{"formula": "SnSi₃CGe₃", "sg": "P3m1, No. 156", "case": "C_Si⁰ (site 1 of 3), 32-atom cell", "xc": "PBE", "average DOS within approximately ±0.4 eV of the Fermi level [states/eV per atom]": 0.081}